Simulation summary

Formula, Case, Theory, Remark, Result
reaction Rh(acac)(cod)* → Rh(acac)* + cod* on Rh(211) precovered with 7.3 CO per nm², "1.78 nm² cell, acac: acetylacetonate, cod: 1,5-cyclooctadiene", harmonic transition-state theory on RPBE//rev-vdW-DF2, "DFT didn't follow the whole path; may be too fast, as any rise to the separated fragments isn't counted; the reactant is unbound in this method, so this means little", log10 of the forward rate constant in s⁻¹ (200 °C) -25.1; log10 of the forward rate constant in s⁻¹ (300 °C) -18.5; log10 of the forward rate constant in s⁻¹ (400 °C) -13.8
reaction (CH3)2NNH2* → N(CH3)2* + NH2* on Ru(0001) precovered with 1.9 (MeCp) per nm², 1.59 nm² cell, harmonic transition-state theory on RPBE//rev-vdW-DF2, "may be too fast, as any rise to the separated fragments isn't counted; the reactant is unbound in this method, so this means little", log10 of the forward rate constant in s⁻¹ (200 °C) 10.2; log10 of the forward rate constant in s⁻¹ (300 °C) 10.8; log10 of the forward rate constant in s⁻¹ (400 °C) 11.2
reaction MoH2Cp2* → MoH2(cyclo[CCHCHCHCH])(Cp)* + H* on Mo(110) precovered with 4.6 H per nm², 1.75 nm² cell, harmonic transition-state theory on optB88-vdW//rev-vdW-DF2, "the same calculation in rev-vdW-DF2 missed its lab check on clean surfaces' barriers; an adsorbate's ring lies on the surface, and has nearly left its metal; may be too fast, as any rise to the separated fragments isn't counted", log10 of the forward rate constant in s⁻¹ (200 °C) 4.1; log10 of the forward rate constant in s⁻¹ (300 °C) 5.7; log10 of the forward rate constant in s⁻¹ (400 °C) 6.8
the reaction Ru(acac)2(CO)2* → Ru(acac)(CO)2* + acac* on Ru/Si-terminated CsCl-type RuSi(110), acac: acetylacetonate, harmonic transition-state theory on r2SCAN+rVV10//rev-vdW-DF2, the same calculation in rev-vdW-DF2 missed its lab check on barriers; DFT didn't follow the whole path, log10 of the forward rate constant in s⁻¹ (300 °C) 8.1; log10 of the forward rate constant in s⁻¹ (400 °C) 9.0
reaction Ti(CH3CH(CH2)O)* → Ti* + CH3CH(CH2)O* on Si/Ti-terminated C54-TiSi2(131) (axes a < b < c), -, harmonic transition-state theory on rev-vdW-DF2, this method missed its lab check on barriers, "log10 of the forward rate constant in s⁻¹ (200 °C) 2.7; log10 of the forward rate constant in s⁻¹ (300 °C) 4.3; log10 of the forward rate constant in s⁻¹ (400 °C) 5.5; log10 of the backward rate constant in s⁻¹ (300 °C, per site at unit coverages) 8.9"
the reaction BHF* → BH* + F* on Ir(100), -, harmonic transition-state theory on rev-vdW-DF2, this method missed its lab check on barriers, "log10 of the forward rate constant in s⁻¹ (200 °C) 4.2; log10 of the forward rate constant in s⁻¹ (300 °C) 5.5; log10 of the forward rate constant in s⁻¹ (400 °C) 6.5; log10 of the backward rate constant in s⁻¹ (300 °C, per site at unit coverages) 5.9"
reaction Al(hfac)I2* → Al(hfac)I* + I* on Al/Cu-terminated η2-CuAl(001) (axes b < c < a), hfac: hexafluoroacetylacetonate, harmonic transition-state theory on r2SCAN+rVV10//rev-vdW-DF2, the same calculation in rev-vdW-DF2 missed its lab check on barriers, "log10 of the forward rate constant in s⁻¹ (200 °C) 11.8; log10 of the forward rate constant in s⁻¹ (300 °C) 11.9; log10 of the forward rate constant in s⁻¹ (400 °C) 11.9; log10 of the backward rate constant in s⁻¹ (300 °C, per site at unit coverages) 4.7; log10 of the reaction probability per collision from the gas (300 °C) 0.0"
the reaction Cu(hfac)(cod)* → Cu(cyclo[CH2CH2CHCHCH2CHCHCH])(hfac)* + H* on Al-terminated θ-CuAl2(001) precovered with 13.7 H per nm², "1.83 nm² cell, cod: 1,5-cyclooctadiene, hfac: hexafluoroacetylacetonate", harmonic transition-state theory on r2SCAN+rVV10//rev-vdW-DF2, "the same calculation in rev-vdW-DF2 missed its lab check on clean surfaces' barriers; the surface itself rearranges; the layer rearranges into a higher form than its reference, and a lower one may exist; an adsorbed state may be short-lived; it may split as it lands; may include a further rebuilding of the surface; may be too fast, as any rise to the separated fragments isn't counted", log10 of the forward rate constant in s⁻¹ (200 °C) -7.6; log10 of the forward rate constant in s⁻¹ (300 °C) -4.0; log10 of the forward rate constant in s⁻¹ (400 °C) -1.4
formation of Ni(CH2CHCH2)(CH2CHCH)* and H* from Ni(CH2CHCH2)2* on the Al/Ni-terminated NiAl(110) slab with Al preadsorbed at an areal density of 12.8 nm⁻², 0.94 nm² cell, harmonic transition-state theory on RPBE//rev-vdW-DF2, "the surface itself rearranges; may be too fast, as any rise to the separated fragments isn't counted", log10 of the forward rate constant in s⁻¹ (200 °C) 4.3; log10 of the forward rate constant in s⁻¹ (300 °C) 5.8; log10 of the forward rate constant in s⁻¹ (400 °C) 6.8; log10 of the reaction probability per collision from the gas (300 °C) -5.0
reaction Ni(tmeda)(C2H5)Cl* + H* → Ni(tmeda)Cl* + C2H6* on Al-terminated Ni2Al3(10-11), tmeda: tetramethylethylenediamine, harmonic transition-state theory on rev-vdW-DF2, this method missed its lab check on barriers; a bond is so stretched that an adsorbate may be little more than its pieces; a pose with a barely broken bond is lower, "log10 of the forward rate constant in s⁻¹ (200 °C, per site at unit coverages) -2.1; log10 of the forward rate constant in s⁻¹ (300 °C, per site at unit coverages) 0.7; log10 of the forward rate constant in s⁻¹ (400 °C, per site at unit coverages) 2.6"
surface reaction Hf(N(CH3)2)3(ads) → Hf(N(CH3)2)2(ads) + N(CH3)2(ads) on HfN(100) with mixed Hf/N termination, -, harmonic transition-state theory on r2SCAN+rVV10//rev-vdW-DF2, the same calculation in rev-vdW-DF2 missed its lab check on barriers, "log10 of the forward rate constant in s⁻¹ (200 °C) 1.7; log10 of the forward rate constant in s⁻¹ (300 °C) 3.7; log10 of the forward rate constant in s⁻¹ (400 °C) 5.2; log10 of the backward rate constant in s⁻¹ (300 °C, per site at unit coverages) 3.2"
AlH3(N(CH3)3)(a) → AlH2(N(CH3)3)(a) + H(a) on RuAl (110) with Al/Ru termination, -, harmonic transition-state theory on RPBE//rev-vdW-DF2, it probably has a faster way to split, "log10 of the forward rate constant in s⁻¹ (200 °C) 12.8; log10 of the forward rate constant in s⁻¹ (300 °C) 12.9; log10 of the forward rate constant in s⁻¹ (400 °C) 13.0; log10 of the backward rate constant in s⁻¹ (300 °C, per site at unit coverages) 10.0; log10 of the reaction probability per collision from the gas (300 °C) 0.0"
dissociation of adsorbed MoBr4 into MoBr3* and Br* on Si-terminated MoSi2(112) (tetragonal phase) bearing 4.0 N(CH3)2 per nm², 1.24 nm² cell, harmonic transition-state theory on r2SCAN+rVV10//rev-vdW-DF2, "the same calculation in rev-vdW-DF2 missed its lab check on clean surfaces' barriers; an adsorbed state may be short-lived; the surface itself rearranges; the layer rearranges into a higher form than its reference, and a lower one may exist; the path may rise further; only an estimate, as no saddle converged; may be too fast, as any rise to the separated fragments isn't counted", log10 of the forward rate constant in s⁻¹ (200 °C) -0.5; log10 of the forward rate constant in s⁻¹ (300 °C) 1.3; log10 of the forward rate constant in s⁻¹ (400 °C) 2.5
reaction Ta((CH3)3CN)(HN(CH3)2)(NH)* → Ta((CH3)3CN)(NH)* + HN(CH3)2* on N-terminated ε-TaN(10-11), -, harmonic transition-state theory on r2SCAN+rVV10//rev-vdW-DF2, the same calculation in rev-vdW-DF2 missed its lab check on barriers; the saddle is mainly another motion than the bond's breaking, "log10 of the forward rate constant in s⁻¹ (200 °C) -1.9; log10 of the forward rate constant in s⁻¹ (300 °C) 0.8; log10 of the forward rate constant in s⁻¹ (400 °C) 2.8; log10 of the backward rate constant in s⁻¹ (300 °C, per site at unit coverages) 1.4"